Computed values

formula & symmetry & system & functional & reciprocal of the direction-averaged inverse hole effective mass [m₀] \\
\hline
BiAlO3 & R3m & at 7.5 GPa & GGA-PBE & 1.412 \\
InN3Sc2 & P-3m1, #164 & 1.5 GPa & GGA-PBE & 0.409 \\